Calculated properties

1. FePt2Pd6 [C2/m]: PBEsol+SOC magnetic moment 0.54 μB/atom
2. GdLu5N6 [C2/m]: HSEsol magnetic moment 0.58 μB/atom
3. Rh2CoPtAl4 [R-3m], +2% (0001) biaxial strain: HISS magnetic moment 0.23 μB/atom
4. Fe3PtPd2Ni2 [Amm2], +1% (010) biaxial strain: DFT (r2SCAN) magnetic moment 1.46 μB/atom
5. Pd3NiZn2 [P4/mmm]: LDA (VWN) magnetic moment 0.08 μB/atom
6. Fe13Ge3 [Pm-3m], uniaxial strain ∥ [110]: +1.5%: HSEsol magnetic moment 2.28 μB/atom
7. MnNiSeS3 [Cm]: r2SCAN+rVV10 magnetic moment 0.44 μB/atom
8. FePd4Zn [P4/mmm], under +2.4% shear between [110] and [001]: DFT-PBEsol (remark: not the ground state) magnetic moment 0.00 μB/atom